{"formula": "amorphous InGaZnO4 of low density (5.24 g/cm³)", "case": "O atom (bonded to 1 In, 1 Ga and 1 Zn; to 2 In, 1 Ga and 1 Zn without the defect; 2.93 Å from the defect) at an O vacancy holding one H (charge -1; as H on metal; the missing O was bonded to 2 In and 2 Zn; nearest metals In at 1.5 Å, In at 2.1 Å, Zn at 2.5 Å, Zn at 2.6 Å and Ga at 3.9 Å)", "xc": "r2SCAN", "remark": "not checked against measurements; a learned potential made the glass; metals trap two of the electrons, and in HSE06 such forms are almost never as stable as charge +1; without the cell's charged background, about 0.2 eV higher per unit of positive charge; with the core hole its sign may differ", "initial-state O 1s binding-energy shift (relative to its element's mean in the defect-free film) [eV]": 0.64, "initial-state O 1s binding-energy shift (relative to the same atom without the defect) [eV]": -0.51}